Computed values

Crystal	Symmetry	System	Method	Remark	Result
diamond cubic Si	Fd-3m	interstitial Ta, in its lowest form at each charge	DFT-HSE06	a charge isn't stable at this strain	charge transition level ε(0/-1) relative to the VBM at +2% biaxial strain in the (001) plane, most favorable defect orientation 0.859 eV
loss of one H atom from adsorbed NH2 to the Mo(321) surface, leaving NH* and H*	-	-	optB88-vdW//rev-vdW-DF2	not checked against measurements	reaction energy at infinite separation of the adsorbed species -0.38 eV
2H-MoSe2	P63/mmc	Ru on Mo's site	r2SCAN+rVV10 with HSE06 band edges	-	minimum stable charge state -1 e
dissociative ionization of gaseous CF3SH by electron impact to give CF3 + SH⁺ + 2 e⁻	-	parent molecule: trifluoromethanethiol	CCSD(T)//ωB97X-D3(BJ)	not checked against measurements	thermodynamic energy threshold E_thr at 0 K 13.62 eV